Computed values

Formula & Case & Theory & Remark & Result \\
\hline
attack of H$_2$SO$_4$(aq) that breaks the Si–N bond of Si(NH$_2$)$_2$(OH)-NHSiH$_3$ (a cluster representing silicon nitride) & 1 M pre-complexed etchant, +3 explicit H2O, associative route & ωB97M-V/SMD//B3LYP-D4 & this method missed its lab check & electronic energy ΔE of the third reaction intermediate (adduct) measured from the separated reactants -171.6 kJ/mol; ΔE$_{elec}$ of hydrogen-transfer TS4 relative to infinitely separated reactants -149.6 kJ/mol; electronic energy of the adduct formed as the fourth intermediate, taking the reactants at infinite separation as zero -161.1 kJ/mol; electronic energy of the fifth transition state relative to the separated reactants (Si-O forms) -141.8 kJ/mol; electronic energy of the 5th intermediate (adduct) minus the sum of the electronic energies of the isolated reactants -194.1 kJ/mol; electronic energy of the sixth transition state relative to the separated reactants (Si-N breaks) -164.5 kJ/mol \\
attack of HCl(aq) that breaks the Si–N bond of Si(NH$_2$)$_2$F-NHSiH$_3$ (a cluster representing silicon nitride) & 1 M pre-complexed etchant, +3 explicit H2O, associative route & ωB97M-V/SMD//B3LYP-D4 & this method missed its lab check & electronic energy ΔE of the third reaction intermediate (adduct) measured from the separated reactants -132.8 kJ/mol; electronic energy of the fourth transition state relative to the separated reactants (Si-Cl forms) -73.3 kJ/mol; electronic energy of the adduct formed as the fourth intermediate, taking the reactants at infinite separation as zero -85.4 kJ/mol; electronic energy of the fifth transition state (Si–N bond breaking) relative to the isolated reactants -58.0 kJ/mol; electronic energy of the exit-channel complex relative to the separated-reactant asymptote -100.3 kJ/mol \\